We ran HSE06 on C on N's site next to O on N's site in h-BN (P63/mmc) (at the measured lattice, charge +1, spin 1/2, about Cs symmetry, nucleus: B with 2 N at 1.43 Å and 1 C at 1.52 Å, 1.52 Å from the atom with the most spin) (remark: in a test radical the isotropic part was over 25% off the all-electron value) and found that its principal ¹¹B hyperfine coupling constant of smallest magnitude is -16.8 MHz, its principal ¹¹B hyperfine coupling constant with the second-largest absolute value is -17.8 MHz, its ¹¹B hyperfine tensor eigenvalue of largest magnitude is -22.4 MHz and its core-polarization contribution to the ¹¹B isotropic hyperfine coupling constant is 0.03 MHz.